First-principles data

Ce-alloyed polar Pca2₁ Hf0.5Zr0.5O2 with Ce on 6.25% of cation sites ((111) film at -1% biaxial strain, one quasi-random Hf15Zr15Ce2O64 cell, uniform polarization reversal with the polar and spacer layers swapping roles) was studied in LDA (remark: not checked against measurements), where its reaction energy of polarization switching, E_final − E_initial, without dopant rearrangement equals -0.7 meV per formula unit and its spontaneous polarisation along c, taken as half the switched charge equals 54.9 μC/cm².
vacancy-compensated Mg-doped Pca2₁ ZrO2, Mg on 3.12% of cation sites and vacancies on 1.56% of O sites ((111) film at -2% biaxial strain, one quasi-random Zr31MgO63 cell, uniform polarization reversal through the tetragonal structure) was studied in LDA (remark: not checked against measurements), where its reaction energy of polarization switching, E_final − E_initial, without dopant rearrangement equals 9.4 meV per formula unit and its spontaneous polarisation along c, taken as half the switched charge equals 54.2 μC/cm².
Within r2SCAN, polar orthorhombic HfO2 (S.G. 29, Pca21), 1.56% O site vacancies, uncompensated ((001) film at +2% biaxial strain, Hf32O63 cell, uniform polarization reversal through the tetragonal structure) (remark: not checked against measurements; the tetragonal structure is no minimum here, so the path may pass by others) is found to have a reaction energy of polarization switching, E_final − E_initial, without dopant rearrangement of 0.0 meV per formula unit and a spontaneous polarisation along c, taken as half the switched charge of 44.8 μC/cm².
Within PBEsol, vacancy-compensated Ni-doped Pca2₁ ZrO2, Ni on 3.12% of cation sites and vacancies on 1.56% of O sites (stress-free, one quasi-random Zr31NiO63 cell, uniform polarization reversal through the tetragonal structure) (remark: not checked against measurements) is found to have a reaction energy of polarization switching, E_final − E_initial, without dopant rearrangement of 20.1 meV per formula unit and a spontaneous polarisation along c, taken as half the switched charge of 50.2 μC/cm².
Ga- and F-doped o-Hf0.5Zr0.5O2 (Pca2₁), Ga on 6.25% of cation sites and F on 3.12% of anion sites (stress-free, one quasi-random Hf15Zr15Ga2O62F2 cell, uniform polarization reversal with the polar and spacer layers swapping roles) was studied in r2SCAN (remark: not checked against measurements), where its reaction energy of polarization switching, E_final − E_initial, without dopant rearrangement equals 34.2 meV per formula unit and its spontaneous polarisation along c, taken as half the switched charge equals 44.2 μC/cm².
polar orthorhombic (Pca21) HfO2 with Ba on 3.12% of the cation sites and compensating vacancies on 1.56% of the O sites (stress-free, one quasi-random Hf31BaO63 cell, uniform polarization reversal with the polar and spacer layers swapping roles) was studied in r2SCAN+rVV10 (remark: not checked against measurements), where its reaction energy of polarization switching, E_final − E_initial, without dopant rearrangement equals 29.9 meV per formula unit and its spontaneous polarisation along c, taken as half the switched charge equals 49.0 μC/cm².
Within r2SCAN+rVV10, vacancy-compensated Ca-doped Pca2₁ HfO2, Ca on 3.12% of cation sites and vacancies on 1.56% of O sites ((001) film at +3% biaxial strain, one quasi-random Hf31CaO63 cell, uniform polarization reversal through the tetragonal structure) (remark: not checked against measurements; the tetragonal structure is no minimum here, so the path may pass by others) is found to have a reaction energy of polarization switching, E_final − E_initial, without dopant rearrangement of 10.9 meV per formula unit and a spontaneous polarisation along c, taken as half the switched charge of 37.6 μC/cm².
polar orthorhombic (Pca21) Hf0.5Zr0.5O2 with Ga on 12.5% of the cation sites and Nb on 12.5% of the cation sites (stress-free, one quasi-random Hf12Zr12Ga4Nb4O64 cell, uniform polarization reversal with the polar and spacer layers swapping roles) was studied in r2SCAN (remark: not checked against measurements), where its reaction energy of polarization switching, E_final − E_initial, without dopant rearrangement equals 10.4 meV per formula unit and its spontaneous polarisation along c, taken as half the switched charge equals 31.1 μC/cm².
Within PBEsol, polar orthorhombic (Pca21) Hf0.5Zr0.5O2 with Lu on 12.5% of the cation sites and Nb on 12.5% of the cation sites (stress-free, one quasi-random Hf12Zr12Lu4Nb4O64 cell, uniform polarization reversal with the polar and spacer layers swapping roles) (remark: not checked against measurements) is found to have a reaction energy of polarization switching, E_final − E_initial, without dopant rearrangement of -4.6 meV per formula unit and a spontaneous polarisation along c, taken as half the switched charge of 54.3 μC/cm².
Within r2SCAN+rVV10, vacancy-compensated Sc-doped Pca2₁ Hf0.5Zr0.5O2, Sc on 6.25% of cation sites and vacancies on 1.56% of O sites ((111) film at -3% biaxial strain, one quasi-random Hf15Zr15Sc2O63 cell, uniform polarization reversal through the tetragonal structure) (remark: not checked against measurements) is found to have a reaction energy of polarization switching, E_final − E_initial, without dopant rearrangement of 2.2 meV per formula unit, a spontaneous polarisation along c, taken as half the switched charge of 54.1 μC/cm² and a spontaneous polarization along the film normal of 32.6 μC/cm².
charge-compensated Mo-doped polar orthorhombic HfO2 (Pca2_1) with Mo on 6.25% and vacancies on 3.12% of the cation sites (stress-free, one quasi-random Hf29Mo2O64 cell, uniform polarization reversal with the polar and spacer layers swapping roles) was studied in r2SCAN (remark: not checked against measurements), where its reaction energy of polarization switching, E_final − E_initial, without dopant rearrangement equals 8.6 meV per formula unit and its spontaneous polarisation along c, taken as half the switched charge equals 53.3 μC/cm².
polar orthorhombic (Pca21) HfO2 with Fe on 6.25% of the cation sites and compensating vacancies on 1.56% of the O sites (stress-free, one quasi-random Hf30Fe2O63 cell, uniform polarization reversal with the polar and spacer layers swapping roles) was studied in r2SCAN (remark: not checked against measurements), where its reaction energy of polarization switching, E_final − E_initial, without dopant rearrangement equals 12.4 meV per formula unit and its spontaneous polarisation along c, taken as half the switched charge equals 47.6 μC/cm².
Ce-alloyed polar Pca2₁ HfO2 with Ce on 6.25% of cation sites ((111) film at +2% biaxial strain, one quasi-random Hf30Ce2O64 cell, uniform polarization reversal with the polar and spacer layers swapping roles) was studied in PBEsol (remark: not checked against measurements), where its reaction energy of polarization switching, E_final − E_initial, without dopant rearrangement equals 0.0 meV per formula unit and its spontaneous polarisation along c, taken as half the switched charge equals 47.0 μC/cm².
polar orthorhombic HfO2 (space group Pca2_1) with 6.25% of the cations replaced by Sc and 6.25% by Nb (stress-free, one quasi-random Hf28Sc2Nb2O64 cell, uniform polarization reversal with the polar and spacer layers swapping roles) was studied in PBEsol (remark: not checked against measurements), where its reaction energy of polarization switching, E_final − E_initial, without dopant rearrangement equals 1.2 meV per formula unit and its spontaneous polarisation along c, taken as half the switched charge equals 54.9 μC/cm².
polar orthorhombic (Pca21) ZrO2 with Ba on 3.12% of the cation sites and compensating vacancies on 1.56% of the O sites ((001) film at +1% biaxial strain, one quasi-random Zr31BaO63 cell, uniform polarization reversal through the tetragonal structure) was studied in r2SCAN (remark: not checked against measurements; the tetragonal structure is no minimum here, so the path may pass by others), where its reaction energy of polarization switching, E_final − E_initial, without dopant rearrangement equals 38.3 meV per formula unit and its spontaneous polarisation along c, taken as half the switched charge equals 40.6 μC/cm².
vacancy-compensated Mn-doped Pca2₁ ZrO2, Mn on 9.38% of cation sites and vacancies on 4.69% of O sites (stress-free, one quasi-random Zr29Mn3O61 cell, uniform polarization reversal through the tetragonal structure) was studied in LDA (remark: not checked against measurements; a more distorted form of the stress-free polar phase is lower; an electronic state is unsure; the tetragonal structure is no minimum here, so the path may pass by others), where its reaction energy of polarization switching, E_final − E_initial, without dopant rearrangement equals 8.1 meV per formula unit and its spontaneous polarisation along c, taken as half the switched charge equals 41.0 μC/cm².
Within r2SCAN+rVV10, Sc- and F-doped o-ZrO2 (Pca2₁), Sc on 3.12% of cation sites and F on 1.56% of anion sites (stress-free, one quasi-random Zr31ScO63F cell, uniform polarization reversal with the polar and spacer layers swapping roles) (remark: not checked against measurements) is found to have a reaction energy of polarization switching, E_final − E_initial, without dopant rearrangement of 16.3 meV per formula unit and a spontaneous polarisation along c, taken as half the switched charge of 52.6 μC/cm².
Within r2SCAN+rVV10, polar orthorhombic (Pca21) HfO2 with Nd on 6.25% of the cation sites and compensating vacancies on 1.56% of the O sites (stress-free, one quasi-random Hf30Nd2O63 cell, uniform polarization reversal with the polar and spacer layers swapping roles) (remark: not checked against measurements) is found to have a reaction energy of polarization switching, E_final − E_initial, without dopant rearrangement of 24.5 meV per formula unit and a spontaneous polarisation along c, taken as half the switched charge of 48.2 μC/cm².
Within r2SCAN, polar o-phase HfO2 with Zr replacing 75% of the cations plane by plane, in adjacent cation planes normal to its b axis (stress-free, Zr24Hf8O64 cell, uniform polarization reversal with the polar and spacer layers swapping roles) (remark: not checked against measurements) is found to have a reaction energy of polarization switching, E_final − E_initial, without dopant rearrangement of 0.0 meV per formula unit and a spontaneous polarisation along c, taken as half the switched charge of 51.9 μC/cm².
Within r2SCAN+rVV10, polar orthorhombic Hf0.5Zr0.5O2 (space group Pca2_1) with 12.5% of the cations replaced by La and 12.5% by Ta (stress-free, one quasi-random Hf12Zr12La4Ta4O64 cell, uniform polarization reversal with the polar and spacer layers swapping roles) (remark: not checked against measurements; the polar phase is strongly distorted) is found to have a reaction energy of polarization switching, E_final − E_initial, without dopant rearrangement of -14.5 meV per formula unit and a spontaneous polarisation along c, taken as half the switched charge of 39.6 μC/cm².
polar orthorhombic ZrO2 (space group Pca2_1) with 3.12% of the cations replaced by Sc and 3.12% by Nb (stress-free, one quasi-random Zr30ScNbO64 cell, uniform polarization reversal with the polar and spacer layers swapping roles) was studied in r2SCAN+rVV10 (remark: not checked against measurements), where its reaction energy of polarization switching, E_final − E_initial, without dopant rearrangement equals -0.3 meV per formula unit and its spontaneous polarisation along c, taken as half the switched charge equals 53.6 μC/cm².
Within PBEsol, Si-alloyed polar Pca2₁ Hf0.5Zr0.5O2 with Si on 6.25% of cation sites ((111) film at 0% biaxial strain, one quasi-random Hf15Zr15Si2O64 cell, uniform polarization reversal with the polar and spacer layers swapping roles) (remark: not checked against measurements) is found to have a reaction energy of polarization switching, E_final − E_initial, without dopant rearrangement of -1.8 meV per formula unit and a spontaneous polarisation along c, taken as half the switched charge of 42.5 μC/cm².
polar orthorhombic (Pca21) Hf0.25Zr0.75O2 with uncompensated vacancies on 6.25% of the O sites (stress-free, one quasi-random Zr24Hf8O60 cell, uniform polarization reversal through the tetragonal structure) was studied in r2SCAN+rVV10 (remark: not checked against measurements; an electronic state is unsure), where its reaction energy of polarization switching, E_final − E_initial, without dopant rearrangement equals 11.3 meV per formula unit.
Within PBEsol, Ge-alloyed polar Pca2₁ Hf0.5Zr0.5O2 with Ge on 6.25% of cation sites ((111) film at 0% biaxial strain, one quasi-random Hf15Zr15Ge2O64 cell, uniform polarization reversal with the polar and spacer layers swapping roles) (remark: not checked against measurements) is found to have a reaction energy of polarization switching, E_final − E_initial, without dopant rearrangement of -0.1 meV per formula unit and a spontaneous polarisation along c, taken as half the switched charge of 45.7 μC/cm².